Calculations on the ligand transfer F* + SiHCl(CH3)2 → H* + SiFCl(CH3)2, which hands H to a top In atom (originally bonded to 3 O and 3 F) on fluorinated bixbyite In2O3(111), with 3.4 F per nm² (1.78 nm² cell) with r²SCAN+rVV10 yield a length of the new H-In bond in the product of 1.97 Å.